[RPBE//rev-vdW-DF2] TiI4 adsorbed on Al-terminated γ-TiAl(110) precovered with 6.6 C2H5 per nm², surface cell area 1.37 nm² (remark: the same calculation in rev-vdW-DF2 missed its lab check on clean surfaces; the surface itself rearranges; may include the slab's own magnetism; the program warned about an electronic state; may include a further rebuilding of the surface; it binds differently on the clean surface): ΔE_ads relative to the clean surface (positive = weaker adsorption) = 0.46 eV
[r2SCAN+rVV10 on rev-vdW-DF2 geometries] bare Cu(110), ordered monolayer of the carboxylic acid C7H6O2 (R-COOH → RCOO* + ½ H2, R = phenyl), 4.46 molecules per nm², 2 per cell (remark: not checked against measurements): work function Φ of the uncoated substrate = 4.56 eV
[optB88-vdW//rev-vdW-DF2] the reaction CH2CCH* → CH2CC* + H* on Al/Cu-terminated η2-CuAl(001) (axes b < c < a) (remark: the same calculation in rev-vdW-DF2 missed its lab check): reaction barrier measured from the adsorbed reactant = 1.26 eV
[rev-vdW-DF2//r2SCAN+rVV10] initially bare Ru(10-10), after adsorbing 17.4 Cl per nm², 0.92 nm² cell (remark: a rebuilt layer, which a real surface needn't reach; its electronic state is in doubt; r2SCAN+rVV10 missed its lab check on level shifts; r2SCAN+rVV10's magnetism here may be an artefact): work function Φ = 6.66 eV, ΔWF vs. unmodified surface = 1.65 eV